Within DD-r2SCANH, Rb3KNa2Li2Te4 (space group Fmm2, #42) is found to have a calculated band gap of 3.80 eV.
Within LDA, Pd3NiSb8(0001) (space group R-3, #148) (11.1 Å thin film) (remark: doubtful: it includes the strain energy of another functional's geometry) is found to have a surface energy of 1.10 J/m2.
Within GGA-PBEsol, Rb2LiCoCl6(11-20) (space group P-3m1, #164) (10.3 Å thin film) is found to have an electron affinity of 4.99 eV.
The neutral tellurium vacancy (next to 1 Mo and 2 Ti) in Ti2WMoTe8 (space group Pmm2, #25) (periodic cell with 24 atoms) was studied in r2SCAN+rVV10, where its mean outward shift of the defect site's first shell of neighbours equals 0.283 Å and its largest shift of a host atom equals 0.637 Å.
Within PET-OMat-S+D3(BJ) (machine-learned potential), a neutral Ga-on-In antisite (site 7 of 7) in In7GaSe6S2 (space group P3m1) (48-atom cell, from the pure elements) is found to have a formation energy of -0.12 eV.
A neutral Sb-on-Ge antisite in Hf2GeSb (space group P63/mmc) (32-atom cell, from the pure elements) was studied in optB88-vdW (remark: doubtful: it includes the strain energy of another functional's geometry), where its formation energy equals 0.81 eV.
SnGe4Si7 (space group P3m1, #156) was studied in r²SCAN, where its lattice constant a equals 3.957 Å and its lattice constant c equals 19.47 Å.
Mg3TaPd4(110) (space group P4/mmm, #123) (8.3 Å thin film) was studied in HSE12s (remark: doubtful: it includes the strain energy of another functional's geometry), where its surface energy equals 1.37 J/m2.